DFT results

transition-state theory on r²SCAN+rVV10 (no better than guessing on published processes) run on Cu(111) (bare) versus SiOCH, represented by methylated amorphous SiO₂ with 2.8 Si–CH₃ and 1.4 OH per nm², initial uptake of RuO4 after the inhibitor bis(dimethylamino)dimethylsilane (100 Pa; a full layer wherever it stays), precursor at 10 Pa (remark: this method missed its lab check on sticking probabilities; first steps on ideal surfaces, not a film's selectivity; one patch of a glass that a learned potential made; the slab may have a lower form; this approach missed its lab check on selectivity; uptake on Cu(111) may be too high; uptake on SiOCH may be too low) finished: decadic logarithm of the uptake rate ratio r(Cu(111))/r(SiOCH) at 150 °C = 1.0